## ordered Cs₁.₅Rb₀.₅PdH₄ (space group #81)
DFT-PBEsol results
mean electronic relative permittivity: 3.022
long-wavelength refractive index (mean over directions): 1.738
birefringence (extraordinary less ordinary index): 0.022